{"formula": "Li2CaGeO4", "sg": "I-42m", "xc": "r²SCAN", "principal component of the electric field gradient at the oxygen site [×10²¹ V/m²]": 7.78, "O-site field-gradient asymmetry parameter": 0.20, "size of the O NMR quadrupolar coupling C_Q [MHz]": 4.81, "frequency of the uppermost O NQR line [MHz]": 1.43}
{"formula": "tetragonal NiRhIrPd", "sg": "P4mm, tetragonal", "case": "193Ir Mössbauer spectrum", "xc": "r²SCAN", "isomer shift at Ir nuclei with respect to a metallic Ir absorber [mm/s]": 0.65}
{"formula": "monoclinic K2LaPrS4", "sg": "P2/m, monoclinic", "xc": "r2SCAN+rVV10", "m*_h,b [m_e]": 0.97, "m*_h,a [m_e]": 0.98, "out-of-plane hole effective mass (⊥ ab) [m_e]": 3.4}
{"formula": "orthorhombic Ca3RuN3", "sg": "Cmcm, orthorhombic", "xc": "r²SCAN", "d ln μ/d ln V of the magnetic moment μ": 0.42, "K [GPa]": 94.4}
{"formula": "orthorhombic CaCuO2", "sg": "Cmmm, orthorhombic", "xc": "r²SCAN", "ΔE to next VB (same spin) [eV]": 0.46}
{"formula": "monoclinic HfTi5C4", "sg": "C2/m, monoclinic", "xc": "r²SCAN", "perceptual lightness L*": 72, "color coordinate a*": -1, "CIELAB b* (+ yellow, − blue)": 2, "CIE 1976 a,b chroma": 2}
{"formula": "tetragonal Ba2CuO2Se", "sg": "P4/mmm, tetragonal", "xc": "r²SCAN", "per-atom electron population of the occupied Se(4p) states": 5.4, "centroid of the occupied Se 4p PDOS (E_F = 0) [eV]": -1.02}
{"formula": "AgCd(SO4)2", "sg": "C2/m", "xc": "r²SCAN", "m*_DOS (electrons) [m_e]": 6.1, "effective density of states at the conduction band edge at room temperature [cm⁻³]": 3.7e+20, "separation between the lowest conduction band and the next one of the same spin [eV]": 3.76, "hole effective mass m_h* [m_e]": 1.8, "hole density-of-states effective mass [m_e]": 1.8, "N_V (300 K) [cm⁻³]": 6e+19}